Computed values

Calculations on hexagonal K3Ta3O6(BO3)2 [P-62m, #189] with DFT (r2SCAN) yield a bulk modulus of 166 GPa.